| Crystal | Symmetry | Theory | Calculated widest gap in the density of states around EF [eV] | Calculated E_LUMO − E_HOMO [eV] |
|---|---|---|---|---|
| CuBSSe | Cc, No. 9 | DD-RSH-CAM | 2.686 | 2.686 |